First-principles data

Compound  Symmetry  System  Theory  Remark  Result
monoclinic SrAgVTe3  P2_1/m, No. 11  -  DFT (LDA)  -  electronic DOS in a window of about ±0.4 eV centered on the Fermi energy 0.571 states/eV per atom; spin polarisation in the vicinity of the Fermi level 86.80 %; largest on-site spin moment 1.987 μ_B
Zr5Ga3  P63/mcm  Hf substituting for Zr (8-fold site), 1 in 20  DFT-HSE06  -  substitutional energy 0.1 eV
monoclinic Sc5S7  C2/m, No. 12  neutral V_Sc center (site 1 of 3), 36-atom cell, Sc-rich  PET-OMAD-S (machine-learned potential)  -  E_form 4.2 eV
ScSe2  C2/m  (001) surface, 5.2 Å film  DFT (LDA)  -  ionization energy 5.4 eV
rhombohedral CuAl3  R-3m, No. 166  Sn_Al center (site 1 of 4), 1 in 24  DFT-PBEsol  -  substitutional energy 0.8 eV
double perovskite Ba2MgMoO6  -  Ca_Mg center, 1 in 4  DFT-HSE06  doubtful: it includes the strain energy of another functional's geometry  substitutional energy -0.1 eV
monoclinic SrAgTaS4  P2_1/m, No. 11  -  DFT-PBEsol  -  conduction-band effective mass 1.29 mₑ
tetragonal Hf2Co2Au (1 0 1)  P4/mbm, No. 127  10.2 Å film  DFT-PBEsol  -  E_surf 2.1 J/m2
triclinic Ag2Zn2AlGaTe6  P1, No. 1  -  DFT-PBEsol  doubtful: the gap is so narrow that the bands may be inverted  conduction-band effective mass 0.07 mₑ
Zr3S2Se4  -  Bi substituting for Se (site 1 of 2) in a sheet, 1 in 12  DFT-HSE06  doubtful: it includes the strain energy of another functional's geometry  substitutional energy 3.1 eV
MoAl  -  (100) surface slab, about 8 Å thick, with Ti for the outermost Al  vdW-DF-cx  -  work function 3.5 eV
tetragonal Ti3TaRu2  P4/mmm, No. 123  neutral V_Ti center (8-fold site), 24-atom cell, from the pure elements  OFR2  doubtful: it includes the strain energy of another functional's geometry  E_form 4.1 eV
monoclinic Zr3TaWC5  Cm, No. 8  neutral V_Zr center (site 2 of 3), 30-atom cell  optPBE-vdW  -  electronic DOS in a window of about ±0.4 eV centered on the Fermi energy 0.343 states/eV per atom
LaPdGe2  -  (001) surface slab, about 9 Å thick, with Y for the outermost La  DFT-PBEsol  -  electronic DOS in a window of about ±0.2 eV centered on the Fermi energy 0.529 states/eV per atom
tetragonal Hf3TiPd2  P4mm, No. 99  -  DFT-HSE06  -  electronic DOS in a window of about ±0.2 eV centered on the Fermi energy 0.499 states/eV per atom
rhombohedral KNa2LaI6  R3, No. 146  -  B1WC  -  volume 42 Å³/atom
tetragonal AgAl (1 0 0)  P4/mmm, No. 123  7.1 Å film  EAM (force field)  -  E_surf 1.1 J/m2
monoclinic Cs2AgCoI5Cl  Cm, No. 8  -  rSCAN  doubtful: it includes the strain energy of another functional's geometry  formation enthalpy -1.0 eV atom⁻¹
V2Al2B  Amm2  -  DFT-r2SCAN  -  electronic DOS in a window of about ±0.4 eV centered on the Fermi energy 0.562 states/eV per atom
orthorhombic BaCoSi2  Pmmn, No. 59  Y_Ba center, 1 in 8  DFT-r2SCAN  -  electronic DOS in a window of about ±0.4 eV centered on the Fermi energy 0.498 states/eV per atom
M'-YTaO4  P2/c  Au substituting for Ta, 1 in 4  DFT-HSE06  -  a-axis length 5.081 Å; lattice parameter b 5.569 Å; cell length c 5.325 Å; mean dopant–neighbour distance over the 6 closest atoms 1.990 Å; volume change per atom 1.807 %
rhombohedral CdCN2  R-3m, No. 166  Ga_Cd center, 6.25% Ga  vdW-DF2  -  computed largest energy gap near the Fermi level 1.996 eV; computed highest occupied to lowest unoccupied eigenvalue gap 0.000 eV
cubic HfIrCuAl  F-43m, No. 216  -  DFT-r2SCAN  -  volume 15 Å³/atom
orthorhombic MoRu4Co3  Cmm2, No. 35  neutral Ru_Co center (site 2 of 2), 32-atom cell  DFT-PBEsol  -  average outward breathing displacement of the defect's nearest neighbours 0.020 Å; displacement d_max of the most displaced host atom 0.036 Å
Sr2ScRuO6  R-3  N substituting for O, 1 in 18  DFT-HSE06  not the ground state; doubtful: the cell isn't fully relaxed  substitutional energy 4.3 eV
Pb2SnS3  -  (100) surface slab, about 8 Å thick ({110} on the underlying cubic axes), with Hg for the outermost Pb  rVV10  -  nearest-neighbor distance averaged over all atoms 2.703 Å; vertical height h between the lowest and highest atoms 7.014 Å; nearest-neighbour separation between a substitutional atom and the host film 2.662 Å
Fe2Ni7  P-31m  -  PET-OMat-S (machine-learned potential)  -  formation enthalpy 0.0 eV atom⁻¹
LaRhAl2  Cmcm  (110) surface, 11.8 Å film  DFT-r2SCAN  -  work function 4.3 eV
hexagonal Na2LiAu3  P6_3/mmc, No. 194  Mg_Na center, 1 in 12  DFT-HSE06  -  substitutional energy 0.0 eV
trigonal Mn3Se4Te2  P3m1, No. 156  neutral V_Mn center (site 2 of 3), 36-atom cell  DFT-HSE06  doubtful: the k-mesh, or the interpolation on it, may be too coarse  total spin magnetic moment of the cell 30.1 μ_B
trigonal TiPt3Se8  P-3m1, No. 164  -  GFN1-xTB (tight binding)  -  electronic DOS in a window of about ±0.4 eV centered on the Fermi energy 0.711 states/eV per atom
SrPt4ZnSb  P-1  -  DFT-r2SCAN  -  a-axis length 5.453 Å; lattice parameter b 5.453 Å; cell length c 10.59 Å